[r2SCAN] amorphous InGaZnO4 of low density (5.24 g/cm³), In atom (with a share of the trapped electrons; neighbours O at 2.16, 2.17, 2.32 and 2.39 Å; nearest metal Ga at 2.64 Å; 2.59 Å from the defect) at an O vacancy holding one H (charge -1; as H on metal; the missing O was bonded to 2 Ga and 1 Zn; nearest metals Ga at 2.0 Å, Ga at 2.2 Å, In at 2.6 Å, Zn at 2.6 Å and Ga at 3.3 Å) (remark: not checked against measurements; a learned potential made the glass; it may ionize in a larger cell; metals trap two of the electrons, and in HSE06 such forms are almost never as stable as charge +1; without the cell's charged background, about 0.2 eV higher per unit of positive charge; with the core hole its sign may differ): initial-state contribution to the In 1s binding energy shift from the average over In atoms in the defect-free film = 0.22 eV, ΔEB(In 1s, initial state) with respect to the same site in the defect-free cell = -0.45 eV
[r2SCAN] amorphous ternary oxide containing indium and zinc in a mole ratio of 1 to 2, In atom (bonded to 5 O; 3.78 Å from the defect) at interstitial H (charge -1; as H on metal; nearest metals Zn at 1.7 Å, Zn at 1.8 Å, In at 2.1 Å, Zn at 3.1 Å and Zn at 3.7 Å) (remark: not checked against measurements; a learned potential made the glass; usually not the lowest form at this charge; without the cell's charged background, about 0.2 eV higher per unit of positive charge; with the core hole its sign may differ): initial-state contribution to the In 1s binding energy shift from the average over In atoms in the defect-free film = 0.25 eV, ΔEB(In 1s, initial state) with respect to the same site in the defect-free cell = 0.01 eV
[r2SCAN] amorphous In-Ga oxide (In:Ga = 2:1), In atom (bonded to 6 O; to 7 O without the defect; 2.63 Å from the defect) at an O vacancy holding two H (charge +2; as one H on metal and a hydroxyl; the missing O was bonded to 4 In; nearest metals In at 2.1 Å, In at 2.2 Å, In at 2.3 Å, In at 2.6 Å and In at 3.6 Å) (remark: not checked against measurements; a learned potential made the glass; without the cell's charged background, about 0.2 eV higher per unit of positive charge; with the core hole its sign may differ): initial-state contribution to the In 1s binding energy shift from the average over In atoms in the defect-free film = 0.21 eV, ΔEB(In 1s, initial state) with respect to the same site in the defect-free cell = 0.00 eV
[r2SCAN] a-In2O3, In atom (bonded to 5 O; 3.20 Å from the defect) at interstitial H (charge +1; as a hydroxyl; nearest metals In at 2.6 Å, In at 2.6 Å, In at 2.9 Å, In at 3.0 Å and In at 3.2 Å) (remark: not checked against measurements; a learned potential made the glass; without the cell's charged background, about 0.2 eV higher per unit of positive charge; with the core hole its sign may differ): initial-state contribution to the In 1s binding energy shift from the average over In atoms in the defect-free film = -0.07 eV, ΔEB(In 1s, initial state) with respect to the same site in the defect-free cell = 0.01 eV